Calculated properties

diffusion of the interstitial C along the Σ11 (113)[1-10] symmetric tilt grain boundary in fluorite CoSi2
functional: r²SCAN
remark: not checked against measurements; the defect's lowest form includes an antisite, and might come apart; some host atoms leave their sites in the lowest form
energy change on moving the defect from bulk CoSi₂ to the boundary (negative if energetically favourable): -0.84 eV